## SrIr$_2$Zn$_2$B (space group P4/mmm)
r2SCAN results
size of the Ir NMR quadrupolar coupling C$_Q$: 470 MHz
max. NQR freq. (Ir): 245 MHz

## Rb$_3$K$_2$AuBi$_2$ (space group R-3m)
r2SCAN+rVV10 results
size of the Au NMR quadrupolar coupling C$_Q$: 596 MHz
max. NQR freq. (Au): 298 MHz

## NaAu$_3$Ge (space group Pa-3)
r2SCAN results
size of the Au NMR quadrupolar coupling C$_Q$: 244 MHz
max. NQR freq. (Au): 124 MHz

## BaMnIrP2 (space group I-4m2)
r2SCAN results
size of the Mn NMR quadrupolar coupling C$_Q$: 13.0 MHz
max. NQR freq. (Mn): 3.89 MHz
main component V$_{zz}$ of the EFG tensor at Ir: 15.7 ×10²¹ V/m²
EFG asymmetry (Ir): 0.01
size of the Ir NMR quadrupolar coupling C$_Q$: 310 MHz
max. NQR freq. (Ir): 155 MHz

## HfIrPt (space group Cmcm)
r2SCAN results
size of the Ir NMR quadrupolar coupling C$_Q$: 271 MHz
max. NQR freq. (Ir): 137 MHz
main component V$_{zz}$ of the EFG tensor at Pt: 1.45 ×10²¹ V/m²
EFG asymmetry (Pt): 0.19

## Hg2Ni2OF6 (space group Fd-3m)
r2SCAN+U results
size of the Ni NMR quadrupolar coupling C$_Q$: 0.629 MHz
max. NQR freq. (Ni): 0.319 MHz

## CuAg$_2$Au (space group P4mm)
r2SCAN results
size of the Au NMR quadrupolar coupling C$_Q$: 60.5 MHz
max. NQR freq. (Au): 30.2 MHz

## CuAu$_2$Zn$_6$ (space group C2/m)
r2SCAN results
size of the Au NMR quadrupolar coupling C$_Q$: 43.8 MHz
max. NQR freq. (Au): 22.2 MHz